[r2SCAN meta-GGA] SnSi6C7 [R3m], -1% biaxial strain in the (0001) plane: out-of-plane strain ε_⊥ for the (0001) orientation = 0.212 %
[PBE+D3(BJ)] ordered W0.5Mo0.5S2 [P-6m2], ε_biax = -2.4% in the (0001) plane: out-of-plane strain ε_⊥ for the (0001) orientation = 0.817 %
[DFT (PBEsol)] C2SiZr [R3m], ε_biax = +3.6% in the (0001) plane: out-of-plane strain ε_⊥ for the (0001) orientation = -1.992 %
[DFT (PBEsol)] AlGa2P3 [P3m1], ε_biax = +1% in the (0001) plane: out-of-plane strain ε_⊥ for the (0001) orientation = -0.476 %
[r2SCAN meta-GGA] PbTi3 [P63/mmc], ε_biax = +1.2% in the (0001) plane: out-of-plane strain ε_⊥ for the (0001) orientation = -0.828 %
[r2SCAN meta-GGA] HfN3TiZr [P3m1], ε_biax = +1.2% in the (0001) plane: out-of-plane strain ε_⊥ for the (0001) orientation = -0.939 %
[r2SCAN meta-GGA] Ru2PtAg [P3m1], +3% biaxial strain in the (0001) plane: out-of-plane strain ε_⊥ for the (0001) orientation = -2.212 %
[DFT (PBEsol)] Ge3Sn [P-3m1], -0.8% biaxial strain in the (0001) plane: out-of-plane strain ε_⊥ for the (0001) orientation = 0.298 %
[DFT (PBEsol)] high quartz (O2Si), ε_biax = +0.8% in the (0001) plane: out-of-plane strain ε_⊥ for the (0001) orientation = -0.966 %
[DFT (PBE)] Ni3S2 [R32], ε_biax = +3% in the (0001) plane: out-of-plane strain ε_⊥ for the (0001) orientation = -1.814 %
[DFT (PBE)] RhRu5 [P-3m1], ε_biax = +1.2% in the (0001) plane: out-of-plane strain ε_⊥ for the (0001) orientation = -0.685 %
[DFT (PBEsol)] BaFe2HfO6 [R3], ε_biax = -2.4% in the (0001) plane: out-of-plane strain ε_⊥ for the (0001) orientation = 2.111 %
[DFT (PBEsol)] ordered Na0.5Li0.5S [P63/mmc], ε_biax = +3% in the (0001) plane: out-of-plane strain ε_⊥ for the (0001) orientation = -1.423 %
[PBE+D3(BJ)] MoReS3Se [P3m1], ε_biax = -3% in the (0001) plane: out-of-plane strain ε_⊥ for the (0001) orientation = 2.166 %
[DFT (PBEsol)] TiTaC2 [R-3m], +1.5% biaxial strain in the (0001) plane: out-of-plane strain ε_⊥ for the (0001) orientation = -0.922 %
[PBE+D3(BJ)] ordered W0.5Mo0.5SSe [P3m1], ε_biax = -2.4% in the (0001) plane: out-of-plane strain ε_⊥ for the (0001) orientation = 0.870 %
[DFT (PBE)] Cu6Se5Te [P3m1], ε_biax = -2% in the (0001) plane: out-of-plane strain ε_⊥ for the (0001) orientation = 1.156 %
[DFT (PBEsol)] SnGe [P3m1], +1.2% biaxial strain in the (0001) plane: out-of-plane strain ε_⊥ for the (0001) orientation = -0.610 %
[r2SCAN meta-GGA] CdCs4F12Ni3 [R-3m], ε_biax = +1.2% in the (0001) plane: out-of-plane strain ε_⊥ for the (0001) orientation = -0.866 %
[PBE+D3(BJ)] InTe [R3m], ε_biax = +1.2% in the (0001) plane: out-of-plane strain ε_⊥ for the (0001) orientation = -0.948 %
[DFT (PBEsol)] Ce2O6PbSn [R3], ε_biax = +2% in the (0001) plane: out-of-plane strain ε_⊥ for the (0001) orientation = -1.490 %
[PBE+D3(BJ)] ordered InSe0.75S0.25 [P3m1], ε_biax = -0.75% in the (0001) plane: out-of-plane strain ε_⊥ for the (0001) orientation = 0.507 %
[DFT (PBEsol)] T2-Al2C2Mg [P-3m1], ε_biax = -1.2% in the (0001) plane: out-of-plane strain ε_⊥ for the (0001) orientation = 0.517 %
[DFT (PBEsol)] C2N3Nb4Zr [R3m], ε_biax = +1.6% in the (0001) plane: out-of-plane strain ε_⊥ for the (0001) orientation = -1.517 %